Computed values

LDA gives (Zn, W)-codoped GaN in the rocksalt structure (6.25% and 2.08% of cation sites, respectively) (no applied stress, one SQS realization with cell contents Ga44Zn3WN48) (remark: not checked against measurements) an a lattice parameter of 4.195 Å. HSE06 on r²SCAN+rVV10 geometries predicts that Be+Sn co-substituted AlN in the zinc blende structure (cation site fractions: Be 12.5%, Sn 12.5%) (no applied stress, one SQS realization with cell contents Al36Be6Sn6N48) (remark: not checked against measurements) has a valence-band maximum relative to that of the wurtzite phase, aligned at the anions of -0.30 eV and a LUMO level relative to the wurtzite phase's LUMO, aligned at the anions of 0.06 eV. r2SCAN predicts that an O atom (bonded to 3 In; to 4 In without the defect; 3.58 Å from the defect) at an O vacancy with one H 3.8 Å away (charge -1; as H on metal; the missing O was bonded to 3 In; the metals nearest to the vacant site are In at 1.8 Å, In at 1.9 Å, In at 2.2 Å, In at 3.5 Å and In at 3.5 Å) in In2O3 in the amorphous state (remark: not checked against measurements; a learned potential made the glass; it may ionize in a larger cell; metals trap two of the electrons, and in HSE06 such forms are almost never as stable as charge +1; without the cell's charged background, about 0.2 eV higher per unit of positive charge; with the core hole its sign may differ) has an initial-state oxygen 1s core-electron binding energy minus its mean value in the film without defects of -0.20 eV and a defect-induced initial-state shift in the O 1s binding energy of the same atom of -0.26 eV. PBEsol gives the band of the Ga-O stretch of O bonded to Ga and Si (mixed with the antisymmetric Si-Cl stretch of Cl bonded to Si; one mode per cell) at the reacting site before the step O-H* + O-Si(SiCl3)Cl2* → (O)2Si(SiCl3)Cl* + HCl (earlier: Si2Cl6 binds at O-H and loses Cl as HCl; SiCl3 = trichlorosilyl) on a-InGaZnO4 with 6.9 surface OH sites per nm² (1.2 nm² surface cell) (remark: one small patch, and a learned potential made the glass) a bond length averaged over the stretching bonds of 1.809 Å. PBEsol gives the band of the antisymmetric N-H stretch of weakly hydrogen-bonded NH2 bonded to Hf and Si (one mode per cell) at the reacting site after the step N-H* + HfCl4 → N-HfCl3* + HCl on β-Si3N4(0001) surface terminated with 6.0 NH2 and 6.0 NH per nm² (1.5 nm² surface cell) (remark: not checked against measurements; the product may have lower forms) a surface-normal component of the infrared intensity per cell of 13 km/mol. harmonic transition-state theory on RPBE//rev-vdW-DF2 gives the reaction WCl6* + H* → WCl5* + HCl* on Si-terminated tetragonal WSi2(112) precovered with 7.2 H per nm² (supercell area of 1.24 nm²) (remark: the layer rearranges into a higher form than its reference, and a lower one may exist; a ligand has nearly left the adsorbed molecule; may be too fast, as any rise to the separated fragments isn't counted) a log10(kf/s⁻¹) at 200 °C, per site at unit coverages of -6.4, a log10(kf/s⁻¹) at 300 °C, per site at unit coverages of -2.9 and a log10(kf/s⁻¹) at 400 °C, per site at unit coverages of -0.5. HSE06 ΔSCF on r²SCAN+rVV10 geometries predicts that a Ga atom (in Cl3Ga; bonded to 3 Cl, and to Ge of the surface) of reacted GaCl3 (inserted into a surface Ge-Si bond) on H-terminated Si0.5Ge0.5(100)-(2×1) (one H per dimer atom) (at a coverage of 0.82/nm²) (remark: its lab check passed, but had no case like this; one random arrangement of the alloy; its calibration, in a metal, may not carry over; other products may be lower) has a Ga 2p3/2 BE (vs. E_vac of the adsorbate-free surface, one-point calibration to experiment) of 1122.52 eV. ωB97M-V/SMD//B3LYP-D4 with 12 explicit outer waters predicts that [NiCl(H2O)5]²⁺ in aqueous solution (spin-1/2 octahedral complex) has a net IAO charge on the outer-sphere waters of 0.79 e. optB88-vdW on rev-vdW-DF2 geometries predicts that an ordered monolayer of the amine C4H11N (R-NH2 → RNH2*, R = butyl) on bare WC(0001), ending in W (3.9 molecules per square nanometre, with 2 in the computational cell) (remark: not checked against measurements; noisy by about 0.05 eV) has a substrate work function before coating of 5.10 eV. TASK gives a V_O centre in the near-interface region of the SiO2/4H-SiC(1-100) system (site in the amorphous SiO2 film, 3.1 Å off interface 1, CN = 2 (Si)) (remark: one site in one model; shallow levels aren't counted) a charge state stable throughout the bandgap of 4H-SiC of 0.00 e. HSE06 on r²SCAN geometries predicts that the recoil ejection of H2O from the surface of hydroxylated monoclinic HfO2(001), with 7.6 bridging OH per nm², then modified (added HCl: 5.7 per nm²) (kick along the outward normal to the group H2O as a whole, which has 1 O-Hf bond to the surface and whose O lies 1.14 Å below the highest atom, 1.06 nm² cell at 0 K) (remark: not checked against measurements) has a frozen-fragment dissociation energy for loss of neutral H2O of 1.81 eV. ωB97M-V//ωB97X-D3(BJ) gives gaseous NiH(iPr-amd) (name: (N,N'-diisopropylacetamidinato)hydridonickel) (remark: not checked against measurements) an EA_v of 0.76 eV, an adiabatic EA of 1.10 eV and an E(neutral) − E(anion) at the anion's equilibrium geometry of 1.26 eV. rev-vdW-DF2 predicts that the band of the rock of SiH3 bonded to C (mixed with the bend of SiH bonded to C and two Si; the higher in wavenumber of 2 such; one mode per cell) at the reacting site after the step SiH4(g) → SiH3* + H* (at the two atoms of one dimer (bare Si and bare C)) on pristine Si(001)(2×1) (2.4 nm² surface cell) (remark: another conformer than in r2SCAN+rVV10; the product may have lower forms) has a harm. freq. of 664 1/cm. RPBE gives a cluster of 4 Fe atoms on the bare TiC(100) surface (most favorable adsorption geometry found, cluster unreacted with the surface) (remark: the same calculation in r2SCAN+rVV10 missed its lab check; a cluster changed between flat and heaped in this method) an energy released per atom when isolated adatoms aggregate into the cluster (positive if exothermic) of 0.78 eV, an energy to remove one atom from the cluster as an isolated adatom of 1.62 eV, a formation energy per metal atom (reference: bulk metal) of 0.90 eV, a cohesive energy per atom of the adsorbed cluster, including its bonding to the surface, vs. free atoms (positive = bound) of 3.37 eV and an E_2 + E_2 − EN (adsorbed clusters, N the total number of atoms) of 2.11 eV. RPBE predicts that P at the Σ5 (210)/[001] symmetric tilt GB in body-centred cubic W (Γ = 1/0.90 atoms/nm²) (remark: the same calculation in r2SCAN missed its lab check; may depend strongly on the coverage) has a ΔE_seg for the most stable segregation site, bulk W substitutional reference (negative = attractive) of -3.17 eV. LAK with a full core hole on r²SCAN geometries predicts that an O atom (neighbours Ga at 1.83 Å (which has 4 O), Ga at 1.93 Å (5 O), Ga at 1.97 Å (4 O); 3.03 Å from the defect) at an O vacancy (charge 0; the missing O was bonded to 3 Ga; nearest metals Ga at 1.4 Å, Ga at 1.7 Å, Ga at 2.3 Å, Ga at 3.3 Å and Ga at 3.4 Å) in Ga2O3 in the amorphous state (broadening of 1 eV, energy axis shifted so the ZnO peak matches experiment) (remark: not checked against measurements; a learned potential made the glass; includes a lasting rearrangement of the glass) has a cross section at the 1st of 2 maxima in the O K-edge NEXAFS spectrum of 0.99 Mb and an O K-edge XANES peak height (absolute cross section, 2nd of 2 peaks) of 1.06 Mb. HSE06 predicts that interstitial hydrogen near the interfaces of SiO2 with the two polar faces of Al0.25Ga0.75N (2.6 Å from interface 2 toward the Al0.25Ga0.75N bulk, N-polar Al0.25Ga0.75N(000-1) in contact with SiO2, +1 charge state bonded to 1 N, -1 charge state bonded to 3 Al) (remark: one site in one model; one charge is only metastable; the H stays a proton, with its electrons on the stack's own atoms; this method missed its lab check) has a (+1/0) charge transition level above the VBM of Al0.25Ga0.75N of 3.82 eV, a (+1/0) charge transition level below the CBM of Al0.25Ga0.75N of -0.10 eV, a thermodynamic charge-state transition energy (+1/0) measured from the valence band top of amorphous SiO2 of 4.73 eV and a (+1/0) charge transition level below the CBM of amorphous SiO2 of 2.74 eV. HSE06 gives Al on Ge's site next to interstitial F in diamond-cubic Ge (space group Fd-3m) (at the measured lattice, charge 0, C1 but nearly Cs symmetry, local vibrational mode: the 3rd highest of 4, an asymmetric Ge-Al-Ge stretch) (remark: the cell may be too small) a harmonic mode frequency ω (64-site supercell, Brillouin zone sampled at one point) of 401 1/cm. HSE06 on r²SCAN geometries gives a Zn atom (bonded to 4 O at 2.01 to 2.11 Å) in amorphous indium-zinc oxide (1:3 In:Zn) (pristine, quenched model 5) (remark: such values missed their lab check; a learned potential made the glass) a ⁶⁷Zn quadrupole coupling C_Q (eQV_zz/h) of -11.8 MHz. HISS predicts that H interstitial near the Si2N2O–Si(001) interface (distance 0.8 Å into a-Si2N2O from interface 1, bonding: 1 Si (charge +1), 1 Si (charge -1), EF = VBM of Si, referenced to H2 molecules) (remark: one site in one model; not checked against measurements) has a defect formation energy in charge state -1 of 1.48 eV. r2SCAN predicts that an In atom (bonded to 5 O; to 6 O without the defect; 2.83 Å from the defect) at an O vacancy with one H 3.4 Å away (charge -1; as H on metal; the missing O was bonded to 2 In, 1 Ga and 1 Zn; the metals nearest to the vacant site are In at 1.5 Å, In at 1.8 Å, In at 2.6 Å, In at 2.8 Å and Ga at 3.4 Å) in amorphous In-Ga-Zn oxide (In:Ga:Zn = 2:3:1) (remark: not checked against measurements; a learned potential made the glass; metals trap two of the electrons, and in HSE06 such forms are almost never as stable as charge +1; without the cell's charged background, about 0.2 eV higher per unit of positive charge; with the core hole its sign may differ) has an initial-state indium 1s core-electron binding energy minus its mean value in the film without defects of 0.12 eV and a defect-induced initial-state shift in the In 1s binding energy of the same atom of 0.23 eV. r²SCAN+rVV10//rev-vdW-DF2 predicts that the step Ti(c-CCHCHCHCHCH)(C6H6)(ad) → Ti(C6H6)(ad) + c-CCHCHCHCHCH(ad) at the Si/Ti-terminated (0001) face of Ti5Si3 (remark: the same calculation in rev-vdW-DF2 missed its lab check; run without spin, with rev-vdW-DF2's change with spin added; the program warned about an electronic state; a much lower path may exist) has a forward activation barrier from the adsorbed reactant of 1.55 eV. r2SCAN gives Cu on Ti's site in tetragonal SrTiO3 (space group I4/mcm) (net spin 2 μB at charge -1 and 1 μB at charge -2) (remark: depends on the cell's size; may include a distortion of the host itself; from an extrapolated curve; such barriers missed their lab check, and real ones can be far lower) a classical electron capture barrier at charge -1 from the configuration coordinate diagram of 0.02 eV. r²SCAN ΔSCF on r²SCAN+rVV10 geometries predicts that a C atom (bonded to H, 2 C and Ru; one of 9 alike) of intact adsorbed (benzene)(1,3-cyclohexadiene)ruthenium on dried amorphous SiO2 surface with strained, exposed Si and a free OH density of 1.4 nm⁻² (at a coverage of 0.69/nm²) (remark: not checked against measurements; one small patch, and a learned potential made the glass; the surface is metastable, as it has a lower form) has a core-level C 1s binding-energy shift (relative to C bonded to H, 2 C and Ru in gaseous Ru(C6H6)(chd), a mean over 9 such atoms) of 2.11 eV, an initial-state part of the C 1s shift (relative to C bonded to H, 2 C and Ru in gaseous Ru(C6H6)(chd), a mean over 9 such atoms) of 2.65 eV and a final-state (screening) part of the C 1s shift (relative to C bonded to H, 2 C and Ru in gaseous Ru(C6H6)(chd), a mean over 9 such atoms) of -0.54 eV.